Formula  Space group  Case  Method  Remark  Result
initially clean asymmetric-dimer Si(100)-p(2×2) with F added to a coverage of 1.7 × 10¹⁴ atoms/cm²  -  recoil ejection of SiF from the surface, entire SiF fragment knocked perpendicularly away from the surface, initially held by 3 Si–Si bonds with its Si atom 1.51 Å lower than the highest atom, lateral cell area 1.18 nm², 0 K  PBEsol on r2SCAN geometries  the same calculation in r2SCAN missed its lab check on differences between elements' cohesive energies  frozen-atom removal energy (to take neutral SiF far away with every atom frozen) 5.85 eV
single nickel solute atom on a substitutional site 2.3 Å below the (111) surface of palladium  -  -  RPBE on rescaled rev-vdW-DF2 geometries  the same calculation in rev-vdW-DF2 missed its lab check on pure metals; magnetic, but relaxed without spin; reference state: magnetic, but relaxed without spin  segregation energy (from the like site 4.5 Å deep, negative if this site is favored) -0.03 eV
zinc-blende GeSi  F-43m  Au on Si's site  DD-RSH-CAM  spin-orbit coupling matters here, and is left out; less sure for a partly filled d or f shell  transition level above valence band (+1/0) 0.28 eV; transition level below conduction band (+1/0) 0.73 eV; transition level above valence band (0/-1) 0.61 eV; transition level below conduction band (0/-1) 0.39 eV
Ba5Ga5Pb  P-6m2  r2SCAN structure  LAK  -  mean Fermi velocity 4.91 ×10⁵ m/s
clean copper (111) surface  -  reaction Hf(NEtMe)4 → Hf(NEtMe)3* + NEtMe* (Hf(NEtMe)4 = tetrakis(ethylmethylamido)hafnium) at a full inhibitor layer of butanethiol (bound by BuSH → C4H9S* + ½ H2; 6.1 per nm²), A = 1.48 nm² per cell  optB88-vdW//r2SCAN+rVV10  not checked against measurements; a product has no bond to the surface, and might desorb; a surface atom is drawn up, over an unknown barrier; includes a rearrangement of the surface  reaction energy (from the separated reactants to the adsorbed products) 0.75 eV
gaseous GeF3  -  name: trifluorogermyl radical  binary-encounter-Bethe (BEB) theory on Hartree-Fock orbitals with an ωB97M-V threshold  not checked against measurements  electron-impact ionization rate coefficient (Maxwellian electrons, kT = 2 eV) 2.3e-17 m³/s; electron-impact ionization rate coefficient (Maxwellian electrons, kT = 3 eV) 2.7e-16 m³/s; electron-impact ionization rate coefficient (Maxwellian electrons, kT = 5 eV) 2.7e-15 m³/s; electron-impact ionization rate coefficient (Maxwellian electrons, kT = 10 eV) 2.1e-14 m³/s
O at an interstitial site in amorphous In-Ga oxide (In:Ga = 1:2 at. ratio)  -  where at net charge 0 the defect is a peroxide dumbbell, its two O ends bound to Ga at 1.88/2.12 Å and 2.00/2.01 Å respectively  HISS  a learned potential made the glass; not checked against measurements, and a related check on crystals missed; a single hole may be bound too weakly; one site in one model; includes a lasting rearrangement of the glass  effective correlation energy U -0.10 eV
pristine a-HfO2 after substitution of S for 2.5 O/nm²  -  reaction O(surface) + H2S(g) → S(surface) + H2O(g), surface area of 1.20 nm² per cell  r2SCAN+rVV10  not checked against measurements; a rebuilt layer, which a real surface needn't reach; one patch of a glass that a learned potential made  mean reaction energy (from zero up to this coverage) -0.16 eV; mean reaction energy (from 0.8 per nm² up to this coverage) -0.02 eV
gaseous ZnH  -  name: zinc monohydride  PBE0-D3(BJ)//ωB97X-D3(BJ)  not checked against measurements  vertical ionization energy 7.96 eV; adiabatic ionization energy 7.93 eV; vertical electron affinity 0.65 eV; adiabatic electron affinity 0.76 eV; anion vertical detachment energy 0.85 eV
H interstitial in 2:1:1 (In:Ga:Zn) amorphous In-Ga-Zn oxide  -  total charge +1, hydroxyl O with neighbours Ga (1.87 Å) and In (2.17 Å), 1.87 Å between H and the next O  DFT-r2SCAN  a learned potential made the glass; this method's wavenumbers just missed their lab check  harmonic O-H stretch wavenumber 3404 cm-1; O-H bond length 0.983 Å; Bader charge of H 0.61 e
InGaZnO4 quenched into the amorphous state at 270 K ps⁻¹  -  O atom (bonded to 2 Ga and 1 Zn; 2.21 Å from the defect) at interstitial H (charge +1; as a hydroxyl; nearest metals Zn at 2.5 Å, Zn at 2.5 Å, In at 2.7 Å, Ga at 3.0 Å and Ga at 3.0 Å)  HSE06 on r2SCAN geometries  such values missed their lab check; a learned potential made the glass  quadrupole coupling C_Q of ¹⁷O -4.05 MHz
interstitial S at the asymmetric 52.2° grain boundary (3 -4 0)/(2 -11 10) (Σ75) in bcc Mo  -  site ranked 31 of 93 from the most stable by a learned potential, 0.67 solute atoms per nm²  RPBE  not checked against measurements; the solute changed the boundary's structure  segregation energy from its most stable site in bulk Mo (negative if bound) -1.31 eV
α-cristobalite SiO2(101) with 4.9 single silanols per nm²  -  band of the scissor of NH2 bonded to Hf and N (one mode per cell) at the reacting site after the step O-HfCl3* + N2H4 → O-HfCl2(NHNH2)* + HCl (earlier: HfCl4 binds at O-H and loses Cl as HCl), 1.6 nm² cell  DFT-PBEsol  such values missed their lab check in r2SCAN+rVV10; the product may have lower forms  harmonic wavenumber 1566 cm-1
gaseous SiCl(OSiH3)  -  name: chloro(siloxo)silicon  ωB97M-V//ωB97X-D3(BJ)  not checked against measurements  vertical ionization energy 9.90 eV; adiabatic ionization energy 9.13 eV; vertical electron affinity 0.23 eV; adiabatic electron affinity 0.59 eV; anion vertical detachment energy 0.88 eV
TiN(111) covered by a complete O layer continuing the N sublattice, with H on one third of the O atoms  -  bis(cyclopentadienyl)cobalt adsorbed, A = 0.93 nm² per cell  r2SCAN+rVV10  not checked against measurements  molecular adsorption energy (negative if bound) -0.94 eV
α-Al2O3  R-3c  Ga on Al's site next to a vacancy of Al, charge -3, atom: O with 2 Al at 1.76 to 1.83 Å and 1 Ga at 1.80 Å, 1.8 Å from the defect  r2SCAN ΔSCF  such values missed their lab check  core-level O 1s binding-energy shift (relative to the perfect crystal) -1.93 eV; initial-state part of the O 1s shift (relative to the perfect crystal) -1.91 eV; final-state (screening) part of the O 1s shift (relative to the perfect crystal) -0.02 eV
clean ruthenium (0001) surface  -  methoxo(methyl)bis(methylcyclopentadienyl)hafnium adsorbed on a full inhibitor layer of butylphosphonic acid (bound by BuPO3H2 → PC4H10O3* + ½ H2; 5.7 per nm²), A = 1.57 nm² per cell  optB88-vdW//r2SCAN+rVV10  not checked against measurements; the reference layer relaxed to a lower form  molecular adsorption energy (negative if bound) -0.90 eV
1L-MoS2 after S → O exchange of 11.5 S per nm²  -  reaction S(surface) + H2O(g) → O(surface) + H2S(g), surface area of 1.40 nm² per cell  r2SCAN+rVV10  not checked against measurements  mean reaction energy (from zero up to this coverage) 1.42 eV; mean reaction energy (from 8.6 per nm² up to this coverage) 1.69 eV
4H-silicon carbide  P63mc, no. 186  complex formed by arsenic at the silicon position and an interstitial nitrogen atom, 4H polytype, charge +1, spin 1/2, on the quasi-cubic site of Si, about C1 symmetry, nucleus: C with 1 N at 1.35 Å, 1 Si at 1.80 Å and 1 As at 1.84 Å, with the most spin  DFT-HSE06  -  isotropic ¹³C hyperfine coupling a 76.3 MHz; axial ¹³C hyperfine coupling b (A∥ = a + 2b) 66.0 MHz; net spin on the atom (in its Voronoi cell) 0.670 electrons; net s spin on the atom (in its PAW sphere) 0.023 electrons; net p spin on the atom (in its PAW sphere) 0.358 electrons
EtCp adsorbed on Si-terminated NiSi2(111)  -  -  optB88-vdW//rev-vdW-DF2  the same calculation in rev-vdW-DF2 missed its lab check  formation energy (against CH4(g) and H2(g)) 6.03 eV
gas-phase electron-impact dissociative ionization RuBr(CO)3 + e⁻ → CO⁺ + RuBr(CO)2 + 2e⁻  -  -  CCSD(T)//ωB97X-D3(BJ)  not checked against measurements  thermochemical threshold energy at 0 K 15.22 eV
clean tungsten (110) surface  -  reaction SiMe2(C2H4CF3)(NMe2) → SiMe2(C2H4CF3)* + NMe2* (SiMe2(C2H4CF3)(NMe2) = (dimethylamino)dimethyl(3,3,3-trifluoropropyl)silane), 1.13 nm² surface unit cell, gas-phase pressure of 10 Pa  transition-state theory on optB88-vdW//r2SCAN+rVV10  r2SCAN+rVV10 missed its lab check on sticking probabilities; a lower path may exist; crowded by its periodic images; with estimated vibrations  log10 of the rate constant of the reaction from the adsorbed state in s⁻¹ (250 °C) 4.1
SiH2F2 adsorbed on Si-terminated MnP-type RhSi(011) (axes b < a < c)  -  -  detailed balance with unit sticking on rev-vdW-DF2  this method missed its lab check on binding energies; some starts fell apart, so it may be short-lived  log10 of the desorption rate constant in s⁻¹ (200 °C) 10.7; log10 of the desorption rate constant in s⁻¹ (300 °C) 11.6; log10 of the desorption rate constant in s⁻¹ (400 °C) 12.2
bixbyite In2O3  Ia-3  vacancy of In next to interstitial H, charge -2, on the In site with 6 O at 2.13 to 2.23 Å, atom: O with 1 H at 0.99 Å and 3 In at 2.21 to 2.32 Å, 1.0 Å from the defect  PBEsol ΔSCF on r2SCAN geometries  such values missed their lab check  core-level O 1s binding-energy shift (relative to the perfect crystal) 0.65 eV